First-principles data

compound  space group  functional  remark  result
V4Ru5Cu  P4/mmm  r2SCAN meta-GGA  -  states at the Fermi level 0.64 per eV per atom
La₂CuCoO₆  P2₁/c, No. 14  r²SCAN+U  -  electron mass (along b) 1.2 m_e; electron mass (at 13° from the normal to the bc plane) 1.5 m_e; electron mass (at 13° from c) 1.7 m_e
Pb₅Ti₅O₁₄  P1, No. 1  r²SCAN+U  -  elastic constant (C44) 47.0 GPa; elastic constant (C55) 52.0 GPa; elastic constant (C66) 35.3 GPa; elastic constant (C14) 19.3 GPa; elastic constant (C15) 17.7 GPa; elastic constant (C16) -28.4 GPa
C3H2AgN3O3  P21/c  r²SCAN + SOC  -  valence spin splitting 0.00 meV; valence spin splitting coefficient α 0.00 eV Å; conduction spin splitting 0.00 meV; conduction spin splitting coefficient α 0.00 eV Å
Ti3CBi  Cmcm  r2SCAN meta-GGA  -  states at the Fermi level 0.57 per eV per atom
Ag₆Ga₃Al₂  R3̄m, No. 166  r2SCAN meta-GGA  -  nearest neighbours (Ag–Al) 2.76 Å; nearest neighbours (Ag–Ga) 2.82 Å
Rb2CmNb2O7  Cmcm  r2SCAN meta-GGA  -  mean Bader charge (Rb) 0.85 e; mean Bader charge (Cm) 2.14 e; mean Bader charge (Nb) 2.66 e; mean Bader charge (O) -1.31 e
Li₃TbSc₂Se₆  C2/m, No. 12  r2SCAN meta-GGA  4f levels left out  computed band gap 1.65 eV
CeCoGa₅  P4/mmm, No. 123  r2SCAN meta-GGA  -  plasma frequency 3.13 eV; rms Fermi velocity 3.64 ×10⁵ m/s; resistivity times mean free path 20.2 ×10⁻¹⁶ Ω m²; lowest plasma frequency 2.35 eV; highest plasma frequency 3.46 eV; resistivity times mean free path along best axis 16.9 ×10⁻¹⁶ Ω m²
BaZnP₂  I4/mmm, No. 139  r2SCAN meta-GGA  -  mean Bader basin volume (Ba) 25.8 Å³; mean Bader basin volume (Zn) 13.0 Å³; mean Bader basin volume (P) 26.1 Å³
CsEuAt3  Cmcm  r²SCAN+rVV10  -  mean Bader charge (Cs) 0.80 e; mean Bader charge (Eu) 1.43 e; mean Bader charge (At) -0.74 e
Mg3PdZn8  R3m  r2SCAN meta-GGA  -  nearest neighbours (Zn–Zn) 2.50 Å; nearest neighbours (Mg–Zn) 2.87 Å; nearest neighbours (Pd–Zn) 2.93 Å